Computed values

formula; space group; case; functional; lattice thermal conductivity in its best direction at 50 K by the Boltzmann equation in HSE06 [W/(m K)]; mean lattice thermal conductivity with one isotope of each element at 50 K by the Boltzmann equation in HSE06 [W/(m K)]; share of the heat-carrying phonons' scattering that is by four-phonon collisions at 50 K by the Boltzmann equation in HSE06 [%]; free path beyond which half of the heat is carried at 50 K by the Boltzmann equation in HSE06 [nm]; lattice thermal conductivity along a at 50 K by the Boltzmann equation in HSE06 [W/(m K)]; lattice thermal conductivity along b at 50 K by the Boltzmann equation in HSE06 [W/(m K)]
tetragonal Li3PaO4; I4/mmm, no. 139; temperature: 50; HSE06; 7.44; 6.01; 27.7; 139.2; 7.44; 7.44